Calculated properties

monoclinic HfO2, H_i–N_O complex, q = 0, 3-coordinate O site, point group C1
functional: RPBE at r²SCAN's lattice
H···A distance (A = nearest acceptor faced by the defect H, here O): 2.146 Å
nitrogen–hydrogen bond distance in the defect center: 1.028 Å

alpha-quartz SiO2 in P3221, interstitial H next to interstitial O, charge 0, C1 symmetry, atom: the defect's H, with 1 O as neighbours
functional: r2SCAN
H···A distance (A = nearest acceptor faced by O–H, here O): 1.9 Å
D···A distance (O–H···O, nearest acceptor faced by the bond): 2.84 Å
O-H···O angle to the nearest acceptor that the O-H bond points toward: 160 °

anatase TiO2, H_i–N_O complex, Cs-symmetric defect, net charge 0
functional: PBEsol at r²SCAN's lattice
H···A distance (A = nearest acceptor faced by the defect H, here O): 2.181 Å
nitrogen–hydrogen bond distance in the defect center: 1.040 Å